Computed values

According to HSE06+D3(BJ), interstitial H near the interface of amorphous HfO2 on monolayer WS2 (5.6 Å into the amorphous HfO2 from interface 2, bonded to 1 O at charge +1, bonded to 3 Hf at charge -1) (remark: one site in one model; a metastable level; the H stays a proton, with its electrons on the stack's own atoms; this method missed its lab check) has a 0/-1 transition energy above the valence-band top of single-layer WS₂ of 0.70 eV, an E_CBM(monolayer WS₂) − ε(0/-1) of 1.37 eV, a 0/-1 trap level above the valence band edge of amorphous HfO₂ of 2.01 eV and an E_CBM(a-HfO₂) − ε(0/-1) of 3.55 eV.